compound, case, theory, mean bond length from Y to the ligand's phosphoryl O [Å], mean bond length from Y to hydroxide [Å], mean bond length from Y to water [Å], number of hydrogen bonds donated to the outer waters, number of hydrogen bonds accepted from the outer waters
aqueous [Y(C2H5O7P2)(OH)(H2O)6]⁻, "dodecahedral, singlet, ligand bound by 1 phosphoryl O, protonated at alcohol O and phosphoryl O; ligand, in any protonation state: 1-hydroxyethane-1,1-diphosphonate", B3LYP-D4/C-PCM with 12 explicit outer waters, 2.221, 2.270, 2.462, 6, 12